Computed values

We ran HISS on V_O–Se complex near the a-Al₂O₃/a-InGaZnO₄ interface (depth in a-Al₂O₃ = 0.6 Å, relative to interface 1) (remark: one site in one model; a metastable level in HSE06; the passivant doesn't stay bonded at the defect; includes a wider rearrangement of the stack; its depth differs with its charge; the same calculation in HSE06 missed its lab check) and found that its ε(+4/+3) − E_VBM, a-InGaZnO₄ is 2.71 eV.

When an O vacancy near the interface of amorphous SiO2 on amorphous InGaZnO4 (model 2) (2.9 Å into the amorphous SiO2 from interface 1, at a site bonded to 2 Si) is calculated with TASK (remark: one site in one model; a metastable level in HSE06; the defect moves or rebonds away from this site; includes a wider rearrangement of the stack; not converged with the cell's size; the same calculation in HSE06 missed its lab check), the ε(+2/+1) − E_VBM, a-InGaZnO₄ is 1.68 eV.

We ran DFT (r2SCAN) on oxygen vacancy (V_O) close to the interface between amorphous HfO₂ and amorphous InGaZnO₄ (0.8 Å deep in the a-HfO₂ layer measured from interface 1, bonded to 1 Ga, 2 Hf and 1 Zn) (remark: one site in one model; one charge is only metastable; a nearby site is lower; a lower state of another sort isn't counted; includes a wider rearrangement of the stack; not converged with the cell's size; a lower structure may be missing; the same calculation in HSE06 missed its lab check) and found that its ε(+2/0) − E_VBM, a-InGaZnO₄ is 2.90 eV.